1. low-density non-crystalline InGaZnO4 (mass density 5.24 g/cm³), O atom (bonded to 3 In; 3.52 Å from the defect) at an O vacancy holding one H (charge -1; as H on metal; the missing O was bonded to 2 In and 1 Zn; nearest metals In at 1.6 Å, In at 1.8 Å, Zn at 2.2 Å, Zn at 2.6 Å and In at 3.4 Å): LAK on r²SCAN geometries (remark: such values missed their lab check; a learned potential made the glass; metals trap two of the electrons, and in HSE06 such forms are almost never as stable as charge +1; the sign means little, as η is near 1) quadrupole coupling C_Q of ¹⁷O 1.73 MHz